RPBE//rev-vdW-DF2 gives CH3C(O)CHC(CH2)O on Al/Cu-terminated θ-CuAl2(101) (remark: the same calculation in rev-vdW-DF2 missed its lab check) an energy of formation from CH4(g), H2O(g) and H2(g) of 5.88 eV. r2SCAN+rVV10 gives the band of the bend of CH bonded to two C and Ru (mixed with the C-C stretch of CH bonded to two C and Ru; the 2nd highest in wavenumber of 4 such; one mode per cell) at the reacting site after the step N-H* + Ru(EtCp)(dmpd) → N-Ru(EtCp)* + Hdmpd (dmpd = 2,4-dimethylpentadienyl) on β-Si3N4(0001) with 6.0 NH2 and 6.0 NH per nm² (1.5 nm² cell) (remark: such values missed their lab check in r2SCAN+rVV10; the product may have lower forms) a harmonic wavenumber of 1236 cm-1. r²SCAN predicts that vacancy-assisted silver migration in NiSi2 (nickel disilicide) in No. 225 (substituting for Si, as a complex with a vacant Si site) (remark: this method missed its lab check; an upper bound) has an E_a for diffusion at constant c_v of 1.52 eV. r²SCAN predicts that TaAl3 (tantalum trialuminide) in No. 139 (D0₂₂ structure, uniaxial strain (not stress) normal to (100), lateral lattice constrained) has an interatomic distance for the most elongated Al–Al neighbor pair under 15% tensile strain of 2.921 Å. r2SCAN with half a core hole gives an O atom (neighbours In at 2.05 Å (which has 4 O), In at 2.16 Å (6 O), In at 2.38 Å (6 O), In at 2.41 Å (6 O); 1.82 Å from the defect) at an O vacancy (charge +2; the missing O was bonded to 3 In; nearest metals In at 2.2 Å, In at 2.4 Å, In at 2.6 Å, In at 3.2 Å and Zn at 3.3 Å) in amorphous InZnO_x (In/Zn = 2/1) (1 eV smearing, energy calibration from the experimental ZnO peak position) (remark: not checked against measurements; a learned potential made the glass) a maximum cross-section σ_max of the 1st of 3 O K-edge absorption peaks of 1.41 Mb, an O K-edge XAS intensity at the top of peak 2 of 3 (as a cross section) of 0.73 Mb and an O K-edge NEXAFS cross section at the 3rd of 3 maxima of 0.72 Mb. r2SCAN with HSE06 band edges predicts that palladium on the aluminum site (Pd_{Al}) in ordered In0.25Al0.75P in No. 215 (alloy with an ordered atomic arrangement) has a minimum stable charge q_min of -2 e. r²SCAN predicts that a vacancy–nitrogen defect pair (V_{O}–N_{O}) in zircon-type hafnium silicate (charge +3, C1 symmetry, local vibrational mode: the 2nd highest of 2, in a phonon gap) has a fractional contribution of the defect's nitrogen atom to the kinetic energy of the mode of 0.66, a mode KE fraction on one Si (1.81 Å from defect N) of 0.14, a fraction of the mode's kinetic energy on one O atom 1.57 Å from the defect N atom of 0.11 and an inclination to the c axis of the motion of the nitrogen atom in the defect of 76 degrees. r2SCAN on r2SCAN+rVV10 geometries gives a C atom (bonded to 3 H and Pt; one of 3 alike) of intact adsorbed Pt(MeCp)Me3 on pristine p(2×2)-reconstructed Ge(100) with buckled dimers (coverage = 0.78/nm2) (remark: partly dissociated, with a bond stretched by over 18%; at best metastable, as a reacted form is lower) a Bader charge on C in the ground state of -0.05 e, a Bader charge on core-ionised C, counting the hole's positive charge of -1.07 e, a Bader electrons gained by the adsorbate upon core-hole creation (overestimates the charge transfer) of 0.49 and a range of initial-state C 1s core-level shifts among like atoms (max − min) of 0.32 eV. r2SCAN with HSE06 band edges predicts that tungsten on the gallium site (W_{Ga}) in ordered Ga0.875Al0.125As in No. 216 (atomically ordered alloy, substitution at the 4a Wyckoff site, 4 neighbouring As atoms, average site–As distance 2.46 Å) (remark: spin-orbit coupling matters here, and is left out; less sure for a partly filled d or f shell) has an ε(+1/0) − E_v of 0.95 eV, an E_c − ε(+1/0) of 0.54 eV, an ε(0/-1) − E_v of 1.30 eV and an E_c − ε(0/-1) of 0.19 eV. PBEsol with a finer k-mesh on r2SCAN+rVV10 geometries gives a polar Pca2_1 HfO2(001) slab between the (110) faces of two iridium electrodes shorted together (8 cation planes thick, fcc Ir strained to fit the film, abrupt single-domain model, polarization counted from cubic fluorite, polarized from bottom to top, with one O moved from the film's outermost layer into the electrode at the bottom interface, one per 79 Å², neutral cell) (remark: the same calculation in r2SCAN+rVV10 missed its lab check) an energy change on moving that oxygen atom into the electrode of 4.66 eV. GGA-PBEsol predicts that the band of the O-H stretch of hydrogen-bonded OH bonded to Si (the higher in wavenumber of 2 such; one mode per cell) at the reacting site before the step In-O-H* + HfCl4 → In-O-HfCl3* + HCl (earlier: InMe3 binds at O-H and loses Me as CH4, then H2O replaces the grafted group's Me with OH, releasing CH4 (twice)) on α-cristobalite SiO2(101) with a single-silanol density of 4.9 nm⁻² (computational cell 1.6 nm² in area) has a d_avg of the bonds involved in the stretching mode of 1.011 Å. ωB97M-V/SMD//B3LYP-D4 gives the aqueous reaction HOCl + GeH2(OH)(SiH3) → HCl + GeH2(OH)(OSiH3) (undissociated molecules at 1 mol/L in pure water, no explicit solvent) (remark: checked against only a few measurements) a ΔG at 25 °C of -366.0 kJ/mol and a ΔE_rxn (electronic) of -372.1 kJ/mol. PBEsol ΔSCF on r2SCAN+rVV10 geometries gives a C atom (bonded to 3 H and Si; one of 2 alike) of intact adsorbed SiMe2(OMe)2 on bare Cu(111) (coverage 1.14 per nm²) (remark: its lab check passed, but had no case like this; the hole is probably overscreened in this small cell) a binding energy of the C 1s photoemission line (zero at the Fermi level, calibrated using one measured line) of 284.76 eV. rev-vdW-DF2 gives the reaction IrF6* → IrF5* + F* on Ir(111) precovered with 5.8 CO per nm² (1.03 nm² cell) (remark: this method missed its lab check on clean surfaces' barriers; it binds differently on the clean surface) a transition-state destabilization relative to the clean surface, both energies referenced to the gas (positive = less stable) of 0.00 eV. r2SCAN ΔSCF on r2SCAN+rVV10 geometries predicts that a Cl atom (bonded to Ta, and to Hf of the surface; one of 2 alike) of intact adsorbed TaCl5 on bare monoclinic HfO2(-111) (coverage 0.76 per nm²) (remark: its lab check passed, but had no case like this) has a Cl 2p3/2 BE (vs. E_vac of the adsorbate-free surface, one-point calibration to experiment) of 203.98 eV. HSE06+rVV10 on r2SCAN+rVV10 geometries predicts that Re adatom on a free-standing 1H-WS2 monolayer with two neighbouring V_S2 column vacancies, top and bottom S missing in each (remark: the same calculation in r2SCAN+rVV10 missed its lab check) has an E_TS − E_free atom for penetration through the sheet of -3.33 eV and an energy relative to an adatom on the pristine sheet at the transition state for passing through of -2.50 eV. GGA-PBEsol gives antipolar orthorhombic (Pbca) HfO2 doped with 12.5 cat.% Ti (in-plane cell vectors of the polar phase's (001) plane scaled by +2% biaxial strain, own orientation of lowest energy, one special quasi-random Hf28Ti4O64 cell) (remark: not checked against measurements) an energy relative to the polar orthorhombic Pca2_1 film of -10.5 meV per formula unit. r2SCAN on HSE06 geometries predicts that a fluorine–aluminum defect pair (F_{i}–Al_{Zr}) in monoclinic zirconia in No. 14 (charge -1, spin 1/2, about C1 symmetry, nucleus: F with 3 Zr at 2.15 to 2.64 Å and 3 O at 2.40 to 2.44 Å, part of the defect, 2.4 Å from the atom with the most spin) (remark: this charge is never the stable one; in a test radical the isotropic part was over 25% off the all-electron value) has an a_iso(¹⁹F) of -6.87 MHz and an anisotropic ¹⁹F hyperfine constant b (A∥ = a + 2b) of -3.01 MHz. GGA-PBEsol gives perovskite BaTiO3 with 4 La for Ba and 4 Ga for Ti in 8 formula units (one quasi-random cell, stress-free, space group Cc, pseudocubic axes a ≤ b ≤ c, single domain at 0 K and fixed strain) (remark: the same calculation in r2SCAN+rVV10 missed its lab check; the cell is polar, so this may be a frozen ferroelectric's response) an avg. static dielectric constant κ of 76.5, an ε_s along a of 84.0, an ε_b(0) of 84.0 and a static relative permittivity along the c axis of 61.5. harmonic transition-state theory on optB88-vdW//rev-vdW-DF2 gives the reaction Ni(dmap)2* → Ni(dmap)* + dmap* on Ni/Si-terminated NiSi(111) precovered with 5.2 Cl per nm² (1.54 nm² cell, dmap: 1-dimethylamino-2-propoxide) (remark: the same calculation in rev-vdW-DF2 missed its lab check on clean surfaces' barriers; the layer rearranges into a higher form than its reference, and a lower one may exist; the search may have missed a lower arrangement of the layer; a lower path may have been missed; may be too fast, as any rise to the separated fragments isn't counted) a decadic logarithm of the forward rate coefficient in s⁻¹ at 200 °C of 9.5, a decadic logarithm of the forward rate coefficient in s⁻¹ at 300 °C of 10.1, a decadic logarithm of the forward rate coefficient in s⁻¹ at 400 °C of 10.6 and a log10 of the reactive sticking coefficient at 300 °C, neglecting site blocking by the layer of 0.0. LAK on r2SCAN geometries gives a Ga atom (bonded to 4 O; 3.48 Å from the defect) at an O vacancy (charge +2; the missing O was bonded to 3 Ga; nearest metals Ga at 2.2 Å, Ga at 2.2 Å, Ga at 2.8 Å, Ga at 2.9 Å and Ga at 3.5 Å) in amorphous In-Ga oxide (In:Ga = 1:1) (remark: such values missed their lab check; a learned potential made the glass) a ⁷¹Ga quadrupole coupling C_Q (eQV_zz/h) of -13.4 MHz. G0W0@ωB97X-D3(BJ)//ωB97X-D3(BJ) gives gaseous Y(NH2)(NEtMe)2 (name: amidobis(ethylmethylamido)yttrium) (remark: not checked against measurements) an ionization energy of occupied level 19, counted from the highest, degenerate levels grouped of 24.5 eV, an ionization energy of occupied level 20, counted from the highest, degenerate levels grouped of 26.5 eV and an ionization energy of occupied level 21, counted from the highest, degenerate levels grouped of 31.2 eV. ωB97M-V//ωB97X-D3(BJ) predicts that the SiF3I···AlFI2 product complex formed by gas-phase ligand exchange between SiF4 and AlI3 (singlet spin state) (remark: not checked against measurements) has a H(298 K) − ΣH(free reactants, 298 K) of 5.5 kJ/mol. r²SCAN predicts that a vacancy–phosphorus defect pair (V_{O}–P_{Ge}) in hexagonal germanium dioxide (charge -1, C1 symmetry, local vibrational mode: the 5th highest of 7, mostly of atoms other than the defect's P, in a phonon gap) has a fraction of the mode's kinetic energy on one O atom 1.48 Å from the defect P atom of 0.17, a fraction of the mode's kinetic energy on one O atom 1.59 Å from the defect P atom of 0.15, a fraction of the mode's kinetic energy on one O atom 1.55 Å from the defect P atom of 0.13, a fractional contribution of the defect's phosphorus atom to the kinetic energy of the mode of 0.08, a squared amplitude of the normalized mass-weighted eigenvector on a nearby Ge atom (larger value of 2 such atoms) of 0.08 and a fraction of the mode's kinetic energy on one O atom 1.58 Å from the defect P atom of 0.06.